Simulation summary

* ditantalum silicide (space group I4/mcm), unsupported 0.41-nm-thick nanosheet with (100) faces, made, 4 atomic layers thick, Si-terminated top and bottom, current in the [010] direction at 300 K: r²SCAN (remark: not checked against measurements) ballistic conductance per unit width at E − EF = -0.2 eV 2.68 G₀/nm, ballistic conductance per unit width at E − EF = -0.1 eV 2.37 G₀/nm, ballistic conductance per unit width at E − EF = +0.1 eV 2.49 G₀/nm, ballistic conductance per unit width at E − EF = +0.2 eV 2.63 G₀/nm